Calculated properties

Calculations on magnesium replacing carbon (Mg_C) in 3C-SiC in F-43m (charge +1, 1 unpaired electron, Mg relaxed off the site, like an interstitial beside a vacancy) with r²SCAN (remark: rough, as its electronic state depends on the k-points) yield an off-centre shift of magnesium relative to the lattice site of 1.32 Å.